Computed values

formula & system & theory & remark & IR intensity per cell with the field normal to the surface [km/mol] \\
\hline
amorphous HfO2 with 6.7 F per nm² & band of the symmetric Hf-F stretch of F bonded to two Hf (one mode per cell), 1.2 nm² cell & r2SCAN+rVV10 & not checked against measurements; one small patch, and a learned potential made the glass & 5.8 \\
hydroxylated α-Al2O3(0001), with 15.3 bridging OH per nm² & band of the symmetric C-H stretch of CH3 bonded to Si (2 modes per cell) at the reacting site before the step O-H* + O-SiMe2(NMe2)* → (O)2SiMe2* + HNMe2 (earlier: SiMe2(NMe2)2 binds at O-H and loses NMe2 as HNMe2), 1.4 nm² cell & PBEsol & not checked against measurements & 0.1 \\
Si0.5Ge0.5(100)-(2×1), with one H on each dimer atom & band of the antisymmetric deformation of CH3 bonded to N (the lower in wavenumber of 2 such; 2 modes per cell) at the reacting site after the step Si-H* + Hf(NEtMe)4 → Si-Hf(NEtMe)3* + HNEtMe, 1.2 nm² cell & rev-vdW-DF2 & not checked against measurements; one random arrangement of the alloy; the product may have lower forms & 3.1 \\
alpha-cristobalite SiO$_2$ (101) surface carrying 4.9 × 10¹⁴ single silanols/cm² & band of the O-H stretch of weakly hydrogen-bonded OH bonded to Si (the higher in wavenumber of 2 such; one mode per cell) at the reacting site before the step Ga-O-H* + HfCl4 → Ga-O-HfCl3* + HCl (earlier: GaMe3 binds at O-H and loses Me as CH4, then H2O replaces the grafted group's Me with OH, releasing CH4 (twice)), supercell cross-section 1.6 nm² & PBEsol & not checked against measurements; another conformer than in r2SCAN+rVV10 & 2.1 \\
(0001) surface of β-Si$_3$N$_4$ bearing 6.0 NH$_2$ and 6.0 NH per square nanometer & band of the antisymmetric N-H stretch of weakly hydrogen-bonded NH2 bonded to Hf and Si (mixed with the N-H stretch of weakly hydrogen-bonded NH bonded to two Si; one mode per cell) at the reacting site after the step N-H* + Hf(NMe2)4 → N-Hf(NMe2)3* + HNMe2, supercell cross-section 1.5 nm² & rev-vdW-DF2 & not checked against measurements; the product may have lower forms & 4.0 \\
bare Ru(0001) surface & band of the symmetric C-H stretch of CH2 bonded to C and three Ru (one mode per cell) at the reacting site after the step ZnEt2 → ZnEt* + Et*, supercell cross-section 1.0 nm² & PBEsol & not checked against measurements; the product may have lower forms & 1.5 \\
iridium(111) carrying a quarter monolayer of oxygen in fcc hollows, (2×2) & band of the umbrella of CH3 bonded to C (mixed with the C-C stretch of CH bonded to two C and Ru; bend of CH bonded to two C and Ru; one mode per cell) at the reacting site after the step Ru(EtCp)2 → C14H17Ru* + H* (Ru(EtCp)2 dissociates at a C-H bond of an ethyl's CH3), supercell cross-section 1.0 nm² & r2SCAN+rVV10 & not checked against measurements; the product may have lower forms & 0.1 \\
TiN(111) with a full next-N-site layer of O, one in three of them bearing H & band of the symmetric C-H stretch of CH3 bonded to Si (3 modes per cell) at the reacting site after the step O-H* + SiMe3(NMe2) → O-SiMe3* + HNMe2, supercell cross-section 0.9 nm² & PBEsol & not checked against measurements; an idealized termination; the product may have lower forms & 21 \\